First-principles data

unsupported 8-cation-layer HfO$_{2}$ (110) slab cleaved from the monoclinic P21/c phase, with 5 H2O taken up on each face per 38 Å² cell by one-shot HSE06 on r2SCAN+rVV10 orbitals and geometries (remark: not checked against measurements; some molecules are loosely bound and turn easily; sensitive to the arrangement of H; the k-mesh can miss a band edge) → average ionization potential of the two surfaces 7.47 eV, electron affinity referenced to the mean vacuum level of the two surfaces 1.50 eV, calculated E$_{g}$ (counting any surface states) 5.98 eV
gas-phase abstraction Ru(chd)(CO)3 + NH2 → Ru(cyclo[CH2CHCHCHCHCH])(CO)3 + NH3, chd: 1,3-cyclohexadiene by PW6B95-D3(BJ)//ωB97X-D3(BJ) (remark: the same calculation in ωB97M-V missed its lab check on transition metals' reaction enthalpies) → Δ$_{r}$H(298 K) -89.4 kJ mol⁻¹
TiI4 adsorbed on bare cubic TaN(100), distorted, coverage 0.65 per nm², intact by r2SCAN+rVV10 (remark: distant slab atoms move, so it may depend on the cell's size; the thin slab distorts; the surface is metastable, as it has a lower form) → shortest adsorbate–surface I–Ta distance 2.83 Å, shortest adsorbate–surface Ti–Ta distance 2.81 Å, shortest adsorbate–surface Ti–N distance 2.02 Å, largest I-Ti bond length change upon adsorption 0.326 Å
LaMgCu$_{2}$ (P6$_{3}$/mmc), r2SCAN structure by HSE06 → ballistic-limit conductance per cross-sectional area, current crossing the (0001) plane 0.360 ×10¹⁵ S/m², ballistic-limit conductance per cross-sectional area, current crossing the (10$\bar{1}$0) plane 0.650 ×10¹⁵ S/m², ballistic-limit conductance per cross-sectional area, current crossing the (11$\bar{2}$0) plane 0.654 ×10¹⁵ S/m², ballistic-limit conductance per cross-sectional area, current crossing the (10$\bar{1}$1) plane 0.624 ×10¹⁵ S/m²
gaseous TaCl4(CO), name: carbonyltetrachlorotantalum by ωB97M-V//ωB97X-D3(BJ) (remark: not checked against measurements) → AEA 2.74 eV
low-density a-InGaZnO$_{4}$ (ρ = 5.53 g/cm³), O atom (bonded to 2 In and 1 Ga at 1.83 to 2.13 Å), defect-free, quenched sample 2 by r2SCAN with semicore states (remark: such values missed their lab check; a learned potential made the glass) → ¹⁷O NMR quadrupolar coupling parameter C_Q 4.37 MHz
bare TiN(100), reaction HexSH → C6H13S* + H* (by S-H scission, on the surface's metal atoms; HexSH = hexanethiol), 1.16 nm² cell by optB88-vdW//r2SCAN+rVV10 (remark: r2SCAN+rVV10 missed its lab check on barriers; a structure isn't fully relaxed; crowded by its periodic images) → ΔE‡ (from the adsorbed state) 0.61 eV, energy of the transition state with respect to the separated reactants -0.71 eV
pristine p(2×2)-reconstructed Si(100) with buckled dimers, C atom (in CH3In; bonded to 3 H and In) of reacted InMe3 (split into CH3In (on Si) and 2 × CH3 (on Si)), coverage 0.85 per nm² by PBEsol ΔSCF on r2SCAN+rVV10 geometries (remark: not checked against measurements; other products may be lower) → C 1s binding energy shift with respect to C bound to 3 H and one In in gaseous trimethylindium -0.86 eV
c-In$_{2}$O$_{3}$, substitutional copper impurity at the indium site, charge +1, spin 3/2, on the In site with 6 O at a mean 2.18 Å, about C1 symmetry, nucleus: In with 6 O at 2.11 to 2.26 Å, 3.97 Å from the atom with the most spin by PBEsol on HSE06 geometries (remark: the ground state is unsure; not a gapped ground state in this method) → C$_{Q}$(¹¹⁵In) -120 MHz, Voronoi atomic spin population ρ -0.001 electrons
Co at the Σ13 (431)[-111] symmetric tilt grain boundary in fcc Cu, one solute atom per 0.98 nm² by r²SCAN (remark: not checked against measurements) → solute energy at the most stable free-surface site on either side of the fracture, relative to substitutional solution in bulk Cu (negative = segregates) -0.02 eV
MgAl$_{2}$O$_{4}$ spinel (Fd$\bar{3}$m), substitutional molybdenum impurity at the magnesium site by DD-RSH-CAM → upper limit of the stable charge-state range 4 e, lower end of the stable charge-state range -2 e
gaseous MoF5(NHMe)⁻, doublet, anion of: pentafluoro(methylamido)molybdenum by ωB97X-D3(BJ) → max. bond angle F-Mo-N 178 °